Simulation summary

Compound & Symmetry & Case & Functional & Result & experimental value \\
\hline
tetragonal TiCu$_2$Na$_2$Se$_4$ & P4$_2$/mcm & - & r2SCAN+rVV10 & ΔH$_f$ -0.96 eV atom⁻¹ & - \\
ScCoSb & F-43m & - & r2SCAN meta-GGA & transport spin polarisation P$_t$ (negative for minority spin) 0.00 %; lowest plasma frequency ω$_p$ along any direction 3.05 eV; largest principal plasma frequency 3.05 eV; product of bulk resistivity and electron mean free path 14.9 10⁻¹⁶ Ω m²; resistivity × electron MFP, best axis 14.9 10⁻¹⁶ Ω m²; resistivity–mean free path product along the least favorable axis 14.9 10⁻¹⁶ Ω m² & - \\
hexagonal Ho$_5$Si$_3$C & P6$_3$/mcm & - & r2SCAN meta-GGA & avg. imaginary dielectric constant from band-to-band transitions (800–2500 nm) 22.2; ⟨σ$_{abs}$⟩/V over the 700–1350 nm band for a small sphere in H₂O 6.5 μm² per μm³; ⟨σ$_{abs}$⟩/V over the 400–700 nm band for a small sphere in H₂O 15.3 μm² per μm³ & - \\
orthorhombic Al$_4$Li & Cmmm & - & r2SCAN meta-GGA & ratio of the two largest principal plasma energies (smaller/larger) 0.99; integrated solar absorptance A$_{sol}$ of an optically flat surface 17 %; visible light transmittance of a film 10 nm thick 9 %; plasmonic FOM (−Re ε/Im ε) at 350 nm 2.52; R at 350 nm 84 %; variation of reflectance R with polarisation at 350 nm 1 points & - \\
tetragonal WMg$_4$O$_5$ & I4/m & - & r2SCAN+U & ΔH$_f$ -2.41 eV atom⁻¹ & - \\
monoclinic ordered Cd$_{0.5}$Zn$_{0.5}$As$_2$ & Pc & - & r2SCAN+rVV10 & bulk modulus 57 GPa & - \\
K2B2OS4 & Pbcn & temperature: 300 & Boltzmann equation in PET-MAD, on a structure that the potential relaxed and DFT didn't & mean relative phonon linewidth at 300 K (BTE, machine-learning potential) 9.39 % & - \\
tetragonal RhSr$_2$O$_4$ & I4$_1$/acd & - & r2SCAN meta-GGA & mean atomic volume 13.7 Å³ per atom & - \\
Hf2CoCuSn2 & P-4m2 & - & HSE06 hybrid DFT & calculated bandgap 0.38 eV & - \\
orthorhombic-II ZrO$_2$ & - & - & r2SCAN with independent particles and G0W0's gap & Abbe number (ν$_d$) 41.3; polarization anisotropy of the absorption onset 0.13 eV; independent-particle electronic dielectric constant 5.15; theoretical maximum solar cell efficiency for a film 500 nm thick 0.0 %; optical absorption coefficient α at 230 nm 0.42 per μm & ZrO2 (phase not stated): electronic permittivity = 4.84 \\
cubic SnAgTm & F-43m & - & r2SCAN+rVV10 & ΔH$_f$ -0.61 eV atom⁻¹ & - \\
Li$_2$CuVS$_4$ & P222 & - & r2SCAN meta-GGA & mean atomic volume 22.7 Å³ per atom & - \\
cubic NiCaH$_3$ & Pm-3m & - & r2SCAN, from the optical spectrum & free-carrier plasma frequency ω$_p$ 5.23 eV & - \\
FeCoBe2 & I4/mmm & (111) surface & r2SCAN meta-GGA & surface energy γ 2.55 J/m² & - \\
BeSnP2 & I-42d & carriers: electrons & full matrix elements in PBEsol, on HSE06's bands & full-matrix-element electron mobility 310 cm²/Vs & - \\
orthorhombic BeSi$_2$O$_5$ & Pnma & - & r2SCAN meta-GGA & magnetic moment 0.00 μ_B/atom & - \\
tetragonal Zr$_5$Pb$_{10}$Ba$_6$O$_{16}$Se$_4$S$_6$ & I4/mmm & - & r2SCAN meta-GGA & modulus of rigidity 41 GPa; Young's modulus 106 GPa & - \\
trigonal W$_8$Hg$_3$Se$_{16}$(0001) surface & P-3m1 & - & r2SCAN+rVV10 & valence band maximum below the vacuum level 5.36 eV & - \\
monoclinic V$_3$TlO$_9$ & Cc & - & r2SCAN+rVV10 & ΔH$_f$ -2.17 eV atom⁻¹ & - \\
monoclinic W$_2$LiO$_4$I$_2$Br$_3$ & C2/c & - & r2SCAN+rVV10 & magnetic moment 0.00 μ_B/atom & - \\
trigonal SF$_7$B(10-11) surface & P-3 & - & r2SCAN+rVV10 & valence band maximum below the vacuum level 8.47 eV & - \\
HgVO3 & P-1 & carriers: holes & HSE06 with spin-orbit coupling where it matters, at 300 K & m*$_{DOS}$,h (HSE06) 1.22 m_e & - \\
BiCuO2 & Pbca & - & r2SCAN+U & mean atomic volume 18.1 Å³ per atom & - \\
hexagonal Ho$_3$AsSeS & P6$_3$mc & - & r2SCAN+rVV10 & bulk modulus 95 GPa & - \\